Simulation summary

transition-state theory on rev-vdW-DF2//r²SCAN+rVV10 (no better than guessing on published processes) predicts that the initial uptake of isopropoxodimethylaluminium after the inhibitor bis(dimethylamino)dimethylsilane (100 Pa; a layer with a one-molecule gap in each cell wherever it stays) on Cu(111) (clean) vs. a-SiO2 (4.1 OH nm⁻²) (partial pressure of the precursor: 10 Pa) (remark: this method missed its lab check on sticking probabilities; first steps on ideal surfaces, not a film's selectivity; one patch of a glass that a learned potential made; the limits are for a further step that takes 1 s or no time; the reference surface relaxed to a lower form; the slab has a lower form; this approach missed its lab check on selectivity; uptake on Cu(111) may be too high; uptake on SiO2 may be too high) has a lower limit of the common logarithm of the Cu(111)-to-SiO2 uptake-rate ratio at 250 °C of -0.4 and an upper limit of log10 of the uptake rate on Cu(111) over that on SiO2 at 250 °C of 0.8.